Computed values

A thin film exposing the (110) face of CoHfSi (≈8-Å-thick layer, indices in the ordered crystal's lattice basis) was studied in r2SCAN+rVV10, where its total magnetic moment per atom equals 0.00 μ_B/atom.